Simulation summary

compound  space group  functional  result
Rb3Y2SbTe6  No. 12  r²SCAN+rVV10  shortest Sb–Te distance 3.09 Å; shortest Y–Te distance 3.10 Å; shortest Rb–Te distance 3.62 Å
Na2CeNpCl8  No. 2  r²SCAN+U  shortest Ce–Cl distance 2.71 Å; shortest Np–Cl distance 2.71 Å; shortest Na–Cl distance 2.79 Å
RbCuH2F8  No. 12  r2SCAN meta-GGA  shortest H–F distance 0.95 Å; shortest Cu–F distance 1.76 Å; shortest Rb–F distance 2.90 Å
Ba3Pt7Sn2  No. 166  r2SCAN meta-GGA  shortest Pt–Sn distance 2.66 Å; smallest platinum–platinum separation d_min 2.82 Å; shortest Ba–Pt distance 3.37 Å; shortest Ba–Sn distance 3.39 Å
Ac2FePuO8  No. 2  r²SCAN+U  shortest Fe–O distance 1.82 Å; shortest Pu–O distance 1.86 Å; shortest Ac–O distance 2.44 Å
Ba3CoScO6  No. 167  r²SCAN+U  shortest Co–O distance 1.98 Å; shortest Sc–O distance 2.14 Å; shortest Ba–O distance 2.66 Å
Mg14GaSb  No. 187  r2SCAN meta-GGA  shortest Mg–Ga distance 3.10 Å; smallest magnesium–magnesium separation d_min 3.11 Å; shortest Mg–Sb distance 3.14 Å
Mo4Mn3  No. 191  r2SCAN meta-GGA  smallest molybdenum–molybdenum separation d_min 2.38 Å; smallest manganese–manganese separation d_min 2.44 Å; shortest Mo–Mn distance 2.74 Å
LaMg4  I4/m  r2SCAN meta-GGA  smallest magnesium–magnesium separation d_min 2.86 Å; shortest La–Mg distance 3.39 Å
ordered NaMgAs0.5P0.5  No. 99  r2SCAN meta-GGA  shortest Mg–P distance 2.61 Å; shortest Mg–As distance 2.66 Å; shortest Na–As distance 2.93 Å; shortest Na–P distance 2.93 Å
HfNb2Fe9  No. 166  r2SCAN meta-GGA  smallest iron–iron separation d_min 2.40 Å; shortest Nb–Fe distance 2.80 Å; shortest Hf–Fe distance 2.82 Å
YReB4  No. 55  r2SCAN meta-GGA  smallest boron–boron separation d_min 1.74 Å; shortest Re–B distance 2.32 Å; shortest Y–B distance 2.66 Å